Calculations on the W impurity in a Σ5(001) twist boundary of FCC Rh (substituting for Rh, 1.38 solute atoms per nm²) with r2SCAN meta-GGA yield a minimum W-Rh internuclear distance of 2.61 Å, a QTAIM (Bader) atomic charge of the W solute of 1.19 e and a normal expansion relative to the clean grain boundary of 0.01 Å.